| crystal | space group | case | theory | remark | isotropic hyperfine parameter a for ¹⁸³W [MHz] |
|---|---|---|---|---|---|
| ordered Hf0.5Zr0.5O2 | Pc | tungsten replacing hafnium, polar orthorhombic phase, Hf and Zr in alternate (001) planes, charge -1, spin 3/2, about C1 symmetry, nucleus: W with 6 O at 2.06 to 2.21 Å, part of the defect and with the most spin | HSE06 | transition-metal guests' couplings missed their lab check; much of the isotropic part may be the PAW potential's error; the PAW potential made test molecules' isotropic parts too large; the orbital term is left out, and may be large; the isotropic part lacks core polarization; in a test radical the isotropic part was over 25% off the all-electron value | -148 |